First-principles data

With DFT (r2SCAN), we obtain for CoRu3 [P-6m2] a zz component of the Co electric-field-gradient tensor in its principal axis system of -2.36 ×10²¹ V/m², an EFG asymmetry parameter η at the Co site of 0.00, a Co NQCC (absolute value) of 23.9 MHz and a position of the highest-frequency peak in the cobalt NQR spectrum of 5.13 MHz. Calculations on BaInRuZn2 [P4/mmm] with DFT (r2SCAN) yield a zz component of the Ba electric-field-gradient tensor in its principal axis system of -0.90 ×10²¹ V/m², an EFG asymmetry parameter η at the Ba site of 0.00, a Ba NQCC (absolute value) of 5.14 MHz, a position of the highest-frequency peak in the barium NQR spectrum of 2.57 MHz, a zz component of the Zn electric-field-gradient tensor in its principal axis system of -10.8 ×10²¹ V/m² and an EFG asymmetry parameter η at the Zn site of 0.02.